Computed values

Crystal, System, Functional, Remark, ΔG_rxn at 25 °C [kJ mol⁻¹]
aqueous exchange reaction with reactants H2SO4 + W(O)2(OH)(OW(O)2(OH)) and products W(O)2(OH)(OS(O)2(OH)) + W(O)2(OH)2, "un-ionized molecules at 1 M in pure water, without explicit solvation", DLPNO-CCSD(T)/CBS//B3LYP-D4 plus ωB97M-V/SMD solvation, checked against only a few measurements, 32.3
the aqueous reaction HF + H10OSi5 (SMILES O[SiH]1[SiH2][SiH2][SiH2][SiH2]1) → SiHF(OH)(SiH2SiH2SiH2SiH3), "undissociated molecules at 1 mol/L in pure water, no explicit solvent", LC-ωPBE-D3(BJ)/SMD//B3LYP-D4, checked against only a few measurements; the continuum hydrates HF too weakly, -111.5
formation of AlF(OH)2(H2O) and SbH3 from HF and Al(OH)2(SbH2)(H2O) in aqueous solution, "un-ionized molecules at 1 M in pure water, without explicit solvation", r²SCAN-D4/SMD//B3LYP-D4, checked against only a few measurements; the continuum hydrates HF too weakly, -145.2
formation of SiF(SiH3)(OSiH3)2 and H2 from HF and SiH(SiH3)(OSiH3)2 in aqueous solution, "un-ionized molecules at 1 M in pure water, without explicit solvation", LC-ωPBE-D3(BJ)/SMD//B3LYP-D4, checked against only a few measurements; the continuum hydrates HF too weakly, -121.0
formation of SiF(OH)(GeH3)2 and H2 from HF and SiH(OH)(GeH3)2 in aqueous solution, "un-ionized molecules at 1 M in pure water, without explicit solvation", r²SCAN-D4/SMD//B3LYP-D4, checked against only a few measurements; the continuum hydrates HF too weakly, -114.3
formation of H2O and Si(OH)3(OOH) from H2O2 and Si(OH)4 in aqueous solution, "un-ionized molecules at 1 M in pure water, without explicit solvation", ωB97M-V/C-PCM//B3LYP-D4, checked against only a few measurements, 22.8
formation of Si(OH)2(SiH3)2 and H2 from H2O and SiH(OH)(SiH3)2 in aqueous solution, "un-ionized molecules at 1 M in pure water, without explicit solvation", DLPNO-CCSD(T)/CBS//B3LYP-D4 plus ωB97M-V/SMD solvation, checked against only a few measurements, -71.4
the aqueous reaction H2O2 + GeH2(GeH3)2 → GeH2(OOH)(GeH3) + GeH4, "undissociated molecules at 1 mol/L in pure water, no explicit solvent", DLPNO-CCSD(T)/CBS//B3LYP-D4 plus ωB97M-V/SMD solvation, checked against only a few measurements, 19.1
formation of H2O and Ge(OSiH3)4 from H2O2 and Ge(SiH3)(OSiH3)3 in aqueous solution, "un-ionized molecules at 1 M in pure water, without explicit solvation", ωB97M-V/C-PCM//B3LYP-D4, checked against only a few measurements, -435.2
the aqueous reaction HF + Si(OH)3(N(SiH3)2) → SiF(OH)3 + SiH3(NHSiH3), "undissociated molecules at 1 mol/L in pure water, no explicit solvent", ωB97M-V/C-PCM//B3LYP-D4, checked against only a few measurements, -73.9
formation of H2 and GeH(OH)2(GeH3) from H2O and GeH2(OH)(GeH3) in aqueous solution, "un-ionized molecules at 1 M in pure water, without explicit solvation", DLPNO-CCSD(T)/CBS//B3LYP-D4 plus ωB97M-V/SMD solvation, checked against only a few measurements, -18.1
formation of NH3 and Si(OH)2(NH2)2 from Si(OH)(NH2)3 and H2O in aqueous solution, "un-ionized molecules at 1 M in pure water, without explicit solvation", LC-ωPBE-D3(BJ)/SMD//B3LYP-D4, checked against only a few measurements, -48.1